{"formula": "zinc blende Ge0.5Si0.5", "sg": "F-43m", "case": "Li-on-Ge substitution", "xc": "HSE", "distance from the Li atom to its nearest neighbour, Ge (charge +1) [Å]": 2.49, "displacement of the Li atom from the lattice site (charge +1) [Å]": 2.28, "distance from the Li atom to its nearest neighbour, Ge (charge 0) [Å]": 2.50, "displacement of the Li atom from the lattice site (charge 0) [Å]": 2.26}